{"formula": "Ag5Cu", "sg": "P4/mmm", "xc": "r2SCAN", "mean atoms-in-molecules (AIM) basin volume for Cu [Å3]": 12.6, "mean atoms-in-molecules (AIM) basin volume for Ag [Å3]": 17.1}
{"formula": "CaY5Zn4", "sg": "P4/mmm", "xc": "r2SCAN", "mean atoms-in-molecules (AIM) basin volume for Ca [Å3]": 20.0, "mean atoms-in-molecules (AIM) basin volume for Y [Å3]": 23.7, "mean atoms-in-molecules (AIM) basin volume for Zn [Å3]": 29.4}
{"formula": "BiO6Y3", "sg": "R-3", "xc": "r2SCAN", "mean atoms-in-molecules (AIM) basin volume for Y [Å3]": 13.3, "mean atoms-in-molecules (AIM) basin volume for Bi [Å3]": 18.0, "mean atoms-in-molecules (AIM) basin volume for O [Å3]": 16.3}
{"formula": "IrNi5", "sg": "P-62m", "xc": "r2SCAN", "mean atoms-in-molecules (AIM) basin volume for Ni [Å3]": 10.3, "mean atoms-in-molecules (AIM) basin volume for Ir [Å3]": 16.0}
{"formula": "CuS5Y7", "sg": "Cmcm", "xc": "r2SCAN", "mean atoms-in-molecules (AIM) basin volume for Y [Å3]": 17.4, "mean atoms-in-molecules (AIM) basin volume for Cu [Å3]": 36.0, "mean atoms-in-molecules (AIM) basin volume for S [Å3]": 26.9}
{"formula": "C11H14O2S", "sg": "P21", "xc": "r2SCAN+rVV10", "mean atoms-in-molecules (AIM) basin volume for C [Å3]": 9.7, "mean atoms-in-molecules (AIM) basin volume for H [Å3]": 6.2, "mean atoms-in-molecules (AIM) basin volume for O [Å3]": 16.4, "mean atoms-in-molecules (AIM) basin volume for S [Å3]": 16.9}
{"formula": "C4H7CdN3O6S", "sg": "P-1", "xc": "r2SCAN+rVV10", "mean atoms-in-molecules (AIM) basin volume for Cd [Å3]": 14.7, "mean atoms-in-molecules (AIM) basin volume for C [Å3]": 6.1, "mean atoms-in-molecules (AIM) basin volume for O [Å3]": 16.2, "mean atoms-in-molecules (AIM) basin volume for N [Å3]": 13.7, "mean atoms-in-molecules (AIM) basin volume for H [Å3]": 2.5, "mean atoms-in-molecules (AIM) basin volume for S [Å3]": 29.4}
{"formula": "AlBiO6Sr3", "sg": "P21/c", "xc": "r2SCAN", "mean atoms-in-molecules (AIM) basin volume for Sr [Å3]": 16.3, "mean atoms-in-molecules (AIM) basin volume for Bi [Å3]": 21.8, "mean atoms-in-molecules (AIM) basin volume for Al [Å3]": 3.4, "mean atoms-in-molecules (AIM) basin volume for O [Å3]": 14.8}
{"formula": "Sb2SrZn2", "sg": "Amm2", "xc": "r2SCAN+rVV10", "mean atoms-in-molecules (AIM) basin volume for Sr [Å3]": 21.4, "mean atoms-in-molecules (AIM) basin volume for Zn [Å3]": 17.1, "mean atoms-in-molecules (AIM) basin volume for Sb [Å3]": 40.3}
{"formula": "Pd6SrTi", "sg": "P4/mmm", "xc": "r2SCAN", "mean atoms-in-molecules (AIM) basin volume for Sr [Å3]": 15.1, "mean atoms-in-molecules (AIM) basin volume for Ti [Å3]": 9.7, "mean atoms-in-molecules (AIM) basin volume for Pd [Å3]": 18.1}
{"formula": "C2CuGaTa4", "sg": "P-6m2", "xc": "r2SCAN", "mean atoms-in-molecules (AIM) basin volume for Ta [Å3]": 13.6, "mean atoms-in-molecules (AIM) basin volume for Cu [Å3]": 17.0, "mean atoms-in-molecules (AIM) basin volume for Ga [Å3]": 18.5, "mean atoms-in-molecules (AIM) basin volume for C [Å3]": 10.9}
{"formula": "BiCu2O6Ru", "sg": "C2/c", "xc": "r2SCAN+U", "mean atoms-in-molecules (AIM) basin volume for Bi [Å3]": 22.5, "mean atoms-in-molecules (AIM) basin volume for Cu [Å3]": 11.0, "mean atoms-in-molecules (AIM) basin volume for Ru [Å3]": 9.8, "mean atoms-in-molecules (AIM) basin volume for O [Å3]": 12.3}
{"formula": "Ni3Se4Sn", "sg": "C2", "xc": "r2SCAN", "mean atoms-in-molecules (AIM) basin volume for Ni [Å3]": 14.3, "mean atoms-in-molecules (AIM) basin volume for Sn [Å3]": 22.4, "mean atoms-in-molecules (AIM) basin volume for Se [Å3]": 26.3}
{"formula": "SrCaAu2Ge2", "sg": "P-3m1", "xc": "r2SCAN", "mean atoms-in-molecules (AIM) basin volume for Sr [Å3]": 19.5, "mean atoms-in-molecules (AIM) basin volume for Ca [Å3]": 13.8, "mean atoms-in-molecules (AIM) basin volume for Au [Å3]": 29.7, "mean atoms-in-molecules (AIM) basin volume for Ge [Å3]": 25.0}
{"formula": "La8CoRhPt2", "sg": "P2/m", "xc": "r2SCAN", "mean atoms-in-molecules (AIM) basin volume for La [Å3]": 30.2, "mean atoms-in-molecules (AIM) basin volume for Co [Å3]": 29.8, "mean atoms-in-molecules (AIM) basin volume for Rh [Å3]": 37.2, "mean atoms-in-molecules (AIM) basin volume for Pt [Å3]": 40.0}
{"formula": "Cu2GeHgSe3Te", "sg": "Cm", "xc": "r2SCAN+rVV10", "mean atoms-in-molecules (AIM) basin volume for Cu [Å3]": 15.6, "mean atoms-in-molecules (AIM) basin volume for Hg [Å3]": 26.6, "mean atoms-in-molecules (AIM) basin volume for Ge [Å3]": 17.8, "mean atoms-in-molecules (AIM) basin volume for Te [Å3]": 33.7, "mean atoms-in-molecules (AIM) basin volume for Se [Å3]": 28.0}
{"formula": "BiCr2O8Rb", "sg": "Pnna", "xc": "r2SCAN", "mean atoms-in-molecules (AIM) basin volume for Rb [Å3]": 26.5, "mean atoms-in-molecules (AIM) basin volume for Bi [Å3]": 16.8, "mean atoms-in-molecules (AIM) basin volume for Cr [Å3]": 7.0, "mean atoms-in-molecules (AIM) basin volume for O [Å3]": 16.0}
{"formula": "Au3Ba3Mg", "sg": "C2/m", "xc": "r2SCAN", "mean atoms-in-molecules (AIM) basin volume for Ba [Å3]": 31.0, "mean atoms-in-molecules (AIM) basin volume for Mg [Å3]": 10.4, "mean atoms-in-molecules (AIM) basin volume for Au [Å3]": 40.5}
{"formula": "AuSiTe", "sg": "C2/m", "xc": "r2SCAN+rVV10", "mean atoms-in-molecules (AIM) basin volume for Au [Å3]": 25.6, "mean atoms-in-molecules (AIM) basin volume for Si [Å3]": 14.3, "mean atoms-in-molecules (AIM) basin volume for Te [Å3]": 32.5}
{"formula": "NiPd2Zr", "sg": "P4/mmm", "xc": "r2SCAN", "mean atoms-in-molecules (AIM) basin volume for Zr [Å3]": 12.4, "mean atoms-in-molecules (AIM) basin volume for Ni [Å3]": 13.3, "mean atoms-in-molecules (AIM) basin volume for Pd [Å3]": 17.2}
{"formula": "Cl9Cs3InV2", "sg": "C2/m", "xc": "r2SCAN+U+rVV10", "mean atoms-in-molecules (AIM) basin volume for Cs [Å3]": 37.0, "mean atoms-in-molecules (AIM) basin volume for In [Å3]": 24.8, "mean atoms-in-molecules (AIM) basin volume for V [Å3]": 10.5, "mean atoms-in-molecules (AIM) basin volume for Cl [Å3]": 29.9}
{"formula": "C10H10BrF6N2P", "sg": "P21/c", "xc": "r2SCAN+rVV10", "mean atoms-in-molecules (AIM) basin volume for C [Å3]": 10.8, "mean atoms-in-molecules (AIM) basin volume for H [Å3]": 5.9, "mean atoms-in-molecules (AIM) basin volume for P [Å3]": 2.1, "mean atoms-in-molecules (AIM) basin volume for N [Å3]": 12.4, "mean atoms-in-molecules (AIM) basin volume for Br [Å3]": 32.0, "mean atoms-in-molecules (AIM) basin volume for F [Å3]": 14.7}
{"formula": "AgSe3TlU", "sg": "Cmcm", "xc": "r2SCAN+rVV10", "mean atoms-in-molecules (AIM) basin volume for Tl [Å3]": 29.6, "mean atoms-in-molecules (AIM) basin volume for Ag [Å3]": 19.8, "mean atoms-in-molecules (AIM) basin volume for U [Å3]": 20.6, "mean atoms-in-molecules (AIM) basin volume for Se [Å3]": 30.2}
{"formula": "CeLaO2Te", "sg": "I4mm", "xc": "r2SCAN", "mean atoms-in-molecules (AIM) basin volume for La [Å3]": 20.2, "mean atoms-in-molecules (AIM) basin volume for Ce [Å3]": 19.7, "mean atoms-in-molecules (AIM) basin volume for O [Å3]": 13.6, "mean atoms-in-molecules (AIM) basin volume for Te [Å3]": 43.0}